A neutral vacancy on the hafnium sublattice (next to 6 Hf, 4 Ni and 5 Si) in Hf₃PdNiSi₃ (Amm2) (supercell of 48 atoms) was studied in DFT (PBEsol), where its N(E) within ~0.4 eV of EF equals 0.456 states/eV per atom.
A neutral vacancy on the iridium sublattice in Ba₂IrCu (R3m) (supercell of 28 atoms) was studied in TASK, where its N(E) within ~0.4 eV of EF equals 0.531 states/eV per atom.
Within PET-OMAD-S (machine-learned potential), a neutral vacancy on the titanium sublattice (13-fold site) in HfTi₃N (Pmn2₁) (pure-element reservoirs, 30-atom supercell) is found to have a ΔEf of 2.47 eV.
Within hybrid DFT (HSE06), KLiCrO₄ (I4̄) is found to have a calculated E_gap of 4.66 eV.
Au₅Cu₄ (I4/mmm) was studied in DFT (PBEsol), where its formation energy from the elements equals -0.04 eV atom⁻¹.
Within rev-vdW-DF2, La₂Pd₄Ga₃Si (C222) is found to have a N(E) within ~0.4 eV of EF of 0.585 states/eV per atom.
The (110) surface of Heusler ScPd2Sn (Fm-3m) (4.6 Å film) was studied in DFT (r2SCAN), where its E_vac − EF equals 3.84 eV.
A (1 0 0)-oriented surface of CsTiSeS₂ (P1̄) (film thickness 16.1 Å) was studied in GAM, where its E_vac − E_CBM equals 3.96 eV.
Within r2SCAN+D3(BJ), a neutral indium antisite on the selenium site (next to 1 Ge and 3 In) in SnGeIn₄Se₈ (R3m) (pure-element reservoirs, 28-atom supercell) (remark: doubtful: it includes the strain energy of another functional's geometry) is found to have a ΔEf of 1.35 eV.
Within SevenNet-l3i5 (machine-learned potential), a (0 1 0)-oriented surface of Rb₄Au₂O (C2/m) (film thickness 4.3 Å) is found to have a surface energy of 0.10 J/m^2.
Within DFT (r2SCAN), VPt₆Pd (P4/mmm) is found to have a unit cell dimension a of 3.903 Å, a unit cell dimension c of 7.810 Å, a mass density of 18.54 g/cm3, an average nearest-neighbor distance of 2.716 Å and a mean bond length at the V site for 12-fold coordination of 2.721 Å.
Within hybrid DFT (HSE06), a (1 0 0)-oriented surface of Ti₅In₂Sn (I4/mmm) (film thickness 10.3 Å) is found to have a N(E) within ~0.2 eV of EF of 0.722 states/eV per atom.
Within MS2, BaMgAuSiGe (C222₁) is found to have a N(E) within ~0.4 eV of EF of 0.283 states/eV per atom.
Within DFT (r2SCAN), a neutral native scandium interstitial in Sc₂Mn₂CSi₂ (I4/mmm) (supercell of 35 atoms) (remark: doubtful) is found to have a N(E) within ~0.4 eV of EF of 0.631 states/eV per atom, a total spin moment per cell of 9.984 μ_B and a largest atomic spin magnetic moment of 1.156 μ_B.
Within hybrid DFT (HSE06), NdNi2P2 (I4/mmm) is found to have a magnetic moment of 0.60 μ_B/atom.
FrCuCl₃ (C2/c) was studied in DFT (r2SCAN), where its largest atomic spin magnetic moment equals 0.582 μ_B.
SrCaSn (F4̄3m) was studied in DFT (PBEsol) (remark: without LO-TO splitting), where its highest phonon wavenumber at q = 0 (without LO–TO splitting) equals 147 cm^-1.
Within r2SCAN-L, cubic perovskite BaMoO₃ is found to have a N(E) within ~0.4 eV of EF of 0.436 states/eV per atom.
La₂RhSn₄ (Amm2) was studied in DFT (r2SCAN), where its ΘD (elastic) equals 235.1 K.
Within DFT (r2SCAN), a (1 1 0)-oriented surface of Zr₂TiNb₂N₅ (I4mm) (film thickness 8.8 Å) is found to have a surface energy of 1.30 J/m^2.
Within hybrid DFT (HSE06), the (010) surface of Fe2PtNi4 (Cm) (5.1 Å film) (remark: doubtful: it includes the strain energy of another functional's geometry) is found to have a surface energy of 2.00 J/m^2.
A neutral titanium antisite on the tellurium site (site 6 of 7) in Zr₃TiSeTe₇ (P3m1) (pure-element reservoirs, 36-atom supercell) was studied in rVV10, where its ΔEf equals 3.48 eV.
Within TM, a scandium dopant on an iron site in L12 FePt₃ (Pm3̄m) (substitution level 1/8) (remark: not the ground state; doubtful: it includes the strain energy of another functional's geometry) is found to have an energy of substitution of -3.12 eV.
A neutral zinc antisite on the gallium site in IrZnGa₄ (I4/mcm) (pure-element reservoirs, 24-atom supercell) was studied in r2SCAN+SOC, where its ΔEf equals 0.29 eV.